DFT results

Q: What does DFT-LDA give for monoclinic Al1 Ir1 O4 (space group P2_1/c, No. 14)?
A: The density of states within about 0.4 eV of the Fermi energy is 0.365 states/eV per atom.

Q: What does r²SCAN give for hexagonal Co2 Pd1 (space group P-62m, No. 189)?
A: The density of states within about 0.4 eV of the Fermi energy is 0.793 states/eV per atom, the spin polarisation near the Fermi level is -66.38 % and the largest on-site spin moment is 2.032 μ_B.

Q: What does GGA-PBEsol give for Ag replacing Cu (AgCu) in tetragonal Cu1 O1 (space group P4_2/mmc, No. 131) (sublattice concentration 1/16)?
A: The density of states within about 0.4 eV of the Fermi energy is 0.554 states/eV per atom.

Task: estimate the GGA-PBEsol result for Cu substituting for Si (next to 6 Co and 3 Ti) in TiCoSi (space group P-62m) (1 in 9).
Answer: density of states within about 0.4 eV of the Fermi energy 0.734 states/eV per atom

Q: What does r²SCAN give for N replacing O (N_O) (next to 3 Fe and 1 Zn) in rhombohedral Fe3 O8 V1 Zn2 (space group R-3m, No. 166) (sublattice concentration 1/16)?
A: The density of states within about 0.4 eV of the Fermi energy is 0.373 states/eV per atom, the spin polarisation near the Fermi level is -21.93 %, the net spin magnetisation per cell is 31 μ_B and the largest on-site spin moment is 3.969 μ_B.

Q: What does r2SCAN+rVV10 give for Y3Ag2Al (space group P4/mmm)?
A: The density of states within about 0.4 eV of the Fermi energy is 0.612 states/eV per atom.

Task: estimate the r2SCAN+rVV10 result for a neutral vacant Fe site (VFe) in trigonal Ba3 Fe2 In1 O9 (space group P-3m1, No. 164) (supercell of 30 atoms).
Answer: density of states within about 0.4 eV of the Fermi energy 0.279 states/eV per atom and largest on-site spin moment 2.626 μ_B

Task: estimate the HSEsol result for vanadium replacing Ti (site 1 of 2) in monoclinic C2 O1 Ti3 (space group C2/m, No. 12) (sublattice concentration 1/18).
Answer: density of states within about 0.4 eV of the Fermi energy 0.248 states/eV per atom

Q: What does r2SCAN+SOC give for Al replacing Cu (AlCu) in orthorhombic Cu1 O3 Sr2 (space group Immm, No. 71) (sublattice concentration 1/5) (remark: doubtful: the average over energy may be far from the value at the Fermi level itself, and can even change the other way)?
A: The density of states within about 0.4 eV of the Fermi energy is 0.136 states/eV per atom.

Q: What does optB88-vdW give for P replacing N (P_N) (next to 3 Ti and 3 Zr) in rhombohedral N4 Ti1 V2 Zr1 (space group R-3m, No. 166) (x_P = 12.5%)?
A: The density of states within about 0.4 eV of the Fermi energy is 0.652 states/eV per atom.

Q: What does HSE give for Pb replacing Mg (PbMg) in tetragonal In1 La2 Mg1 N1 (space group P4/mmm, No. 123) (sublattice concentration 1/6)?
A: The density of states within about 0.4 eV of the Fermi energy is 0.257 states/eV per atom.

Q: What does r²SCAN give for P substituting for N (site 3 of 3) in Ga2NAs (space group Pm) (1 in 6)?
A: The density of states within about 0.4 eV of the Fermi energy is 0.069 states/eV per atom.

Q: What does r²SCAN give for Ir replacing Co (IrCo) in trigonal As1 Co1 Fe1 (space group P31m, No. 157) (sublattice concentration 1/9)?
A: The density of states within about 0.4 eV of the Fermi energy is 0.670 states/eV per atom, the spin polarisation near the Fermi level is -34.11 %, the net spin magnetisation per cell is 26.73 μ_B and the largest on-site spin moment is 2.908 μ_B.

Task: estimate the BLYP result for B replacing C (BC) (next to 1 Al and 3 W) in trigonal Al1 C2 W1 (space group P3m1, No. 156) (sublattice concentration 1/18).
Answer: density of states within about 0.4 eV of the Fermi energy 0.380 states/eV per atom

Task: estimate the WC result for monoclinic Au3 Cu1 Mg1 (space group C2/c, No. 15).
Answer: density of states within about 0.4 eV of the Fermi energy 0.289 states/eV per atom

Q: What does GGA-PBEsol give for Sb replacing Te (SbTe) (site 1 of 2) in triclinic Pt3 S1 Se3 Te2 (space group P1, No. 1) (sublattice concentration 1/8)?
A: The density of states within about 0.4 eV of the Fermi energy is 0.310 states/eV per atom.

Q: What does HSE give for a neutral vacant Ag site (VAg) in tetragonal Ag2 Ba2 Mg1 (space group P4/mbm, No. 127) (supercell of 30 atoms)?
A: The density of states within about 0.4 eV of the Fermi energy is 0.669 states/eV per atom.

Task: estimate the GGA-PBEsol result for O replacing N (ON) in rhombohedral Al1 La3 N1 (space group R-3m, No. 166) (sublattice concentration 1/7).
Answer: density of states within about 0.4 eV of the Fermi energy 0.585 states/eV per atom

Task: estimate the GGA-PBEsol result for a neutral vacant In site (VIn) (6-fold site) in monoclinic Au4 In2 Sb1 (space group P2_1/m, No. 11) (supercell of 28 atoms).
Answer: density of states within about 0.4 eV of the Fermi energy 0.382 states/eV per atom

Task: estimate the vdW-DF2 result for Cu3Au-type TiPt3.
Answer: density of states within about 0.4 eV of the Fermi energy 0.827 states/eV per atom

Task: estimate the GGA-PBEsol result for a neutral Si vacancy (14-fold site) in TiTaNi2Si2 (space group Amm2) (24-atom cell).
Answer: density of states within about 0.4 eV of the Fermi energy 0.669 states/eV per atom

Q: What does GGA-PBEsol give for a neutral Co self-interstitial (Co_i) in tetragonal Co2 Ga1 Y2 (space group P4/mbm, No. 127) (supercell of 30 atoms) (remark: doubtful: it relaxed to a cell whose proportions differ from the given one's by over 8%)?
A: The density of states within about 0.4 eV of the Fermi energy is 0.929 states/eV per atom, the spin polarisation near the Fermi level is -1.76 %, the net spin magnetisation per cell is 0.682 μ_B and the largest on-site spin moment is 0.357 μ_B.

Q: What does r²SCAN give for Zr replacing Nb (Zr_Nb) (site 2 of 2) in trigonal Hf1 N6 Nb2 V3 (space group P3m1, No. 156) (sublattice concentration 1/8)?
A: The density of states within about 0.4 eV of the Fermi energy is 0.370 states/eV per atom.

Q: What does r²SCAN give for tetragonal Au3 Pt12 V1 (space group P4/mmm, No. 123)?
A: The density of states within about 0.4 eV of the Fermi energy is 1.025 states/eV per atom.